formula; symmetry; case; theory; remark; isotropic hyperfine parameter a for zirconium-91 [MHz]
monoclinic ZrO₂; P2₁/c; lanthanum–lanthanum complex (LaZr–LaZr), charge -1, spin 1/2, about C1 symmetry, nucleus: Zr with 7 O at 2.05 to 2.27 Å, 2.18 Å from the atom with the most spin; DD-PBE0 on HSE06 geometries; "this charge is never the stable one; the isotropic part is numerically unsure by about 3 MHz; the isotropic part lacks core polarization"; 9.88